Calculated properties

With r²SCAN+rVV10, we obtain for the reaction Ru(EtCp)2 → C14H17Ru* + H* (by C-H scission; Ru(EtCp)2 = bis(ethylcyclopentadienyl)ruthenium) at a full inhibitor layer of N,N-dimethylaniline (bound by PhNMe2 → C8H10N* + ½ H2; 1.9 per nm²) on bare Ru(0001) (1.57 nm² cell) a Bader charge of the reacting Ru atom at the transition state of 0.11 e, a Bader charge of the reacting C atom at the transition state of -0.18 e and a Bader charge of the reacting H atom at the transition state of -0.06 e.